Calculated properties

* YSc2Al6(10-10) (space group P6/mmm), 13.4 Å film: DFT-PBEsol density of states N(E) averaged over approximately EF ± 0.2 eV 0.553 states/eV per atom
* K2CdSnS4 (space group I-42m): HSE12s theoretical electronic band gap 3.4 eV; vs experiment: K2CdSnS4 (monoclinic): band gap = 2.2 eV
* MgSc5Ni4(110) (space group P4/mmm), 8.9 Å film: DFT-r2SCAN γ_surf 1.3 J/m2
* YP5 (space group P2_1/m): PET-OMat-S+D3(BJ) (machine-learned potential) volume per atom 19 Å^3/atom
* CaTiO3 (space group Imma), S(O) defect (4-fold site), 1 in 24: r2SCANh theoretical maximum bandgap in the neighbourhood of the Fermi energy 2.918 eV, theoretical energy gap between occupied and unoccupied states 2.918 eV; vs experiment: undoped CaTiO3 (orthorhombic, Pnma): band gap = 3.6 eV
* Cu2AsCl(11-20) (space group P3m1), 5.0 Å film: DFT-r2SCAN average nearest-neighbor distance 2.307 Å, slab thickness d between the centres of the outermost atoms 3.947 Å, shortest interatomic contact 2.133 Å
* ZrRhAl5 (space group P4/mmm): PET-MAD-S 1.6 (machine-learned potential) enthalpy of formation -0.7 eV atom⁻¹
* Co7Pd3 (space group P-6m2), Fe substituting for Co (site 3 of 4), 4.76% Fe: DFT-PBEsol density of states N(E) averaged over approximately EF ± 0.4 eV 1.003 states/eV per atom, spin polarization near the Fermi level -61.04 %, M_tot per cell 39.71 μ_B, largest atomic spin magnetic moment 2.927 μ_B
* RhCo2Ni (space group P4mm): DFT-PBEsol (remark: without LO-TO splitting) top zone-centre optical mode 262 1/cm
* MgIrAgIn (space group F-43m), V(Ir)[0] defect, 32-atom cell, from the pure elements: DFT-HSE06 (remark: doubtful: it includes the strain energy of another functional's geometry) energy of formation 0.2 eV
* La2AgCu(110) (space group P4/mmm), 5.2 Å film: HISS theoretical electronic band gap 0.0 eV
* Ni5Al3 (space group Cmmm): SevenNet-0 (machine-learned potential) volume per atom 12 Å^3/atom
* SbGaS2Te(010) (space group Cc), 13.9 Å film: DFT-r2SCAN electron affinity χ 4.1 eV
* Ta5WMo6 (space group Immm): DFT-HSE06 density of states N(E) averaged over approximately EF ± 0.4 eV 0.525 states/eV per atom
* coloradoite (HgTe), Si(Te) defect, 1 in 27: r2SCAN-L (remark: doubtful: it includes the strain energy of another functional's geometry) ΔE_sub 2.0 eV
* CoPt5(110) (space group P4/mmm), 7.7 Å film: SOGGA theoretical electronic band gap 0.0 eV
* Al2SiSe (space group I-42d): DFT-HSE06 enthalpy of formation -0.4 eV atom⁻¹
* Mg4AgIn5(110) (space group P4/mmm), 6.8 Å film: DFT (LDA) (remark: doubtful) density of states N(E) averaged over approximately EF ± 0.2 eV 0.479 states/eV per atom
* W2S3Te (space group C2/m), sheet, 2 layers: rev-vdW-DF2 (remark: doubtful) average electron effective mass 0.49 m0
* Hf6C3N2O (space group C2/m), (100) surface, 6.8 Å film: DFT-HSE06 workfunction 2.4 eV
* Y5HfP6 (space group C2/m): DFT-r2SCAN volume per atom 22 Å^3/atom
* BaPtGa(001) (space group P2_13), 3.4 Å film: TM (remark: doubtful: it includes the strain energy of another functional's geometry) γ_surf 0.9 J/m2
* Hf4TiS10 (space group P-3m1), Sb(Ti) defect, 1 in 4: vdW-DF2 (remark: doubtful: the moment doesn't fit the electron count, so bands are partly filled on this k-mesh) theoretical maximum bandgap in the neighbourhood of the Fermi energy 0.225 eV, theoretical energy gap between occupied and unoccupied states 0.000 eV
* Pb5SnTe6 (space group C2/m): DFT-HSE06 theoretical smallest direct gap 0.933 eV, directional harmonic mean hole mass ⟨1/mh*⟩⁻¹ 0.124 m0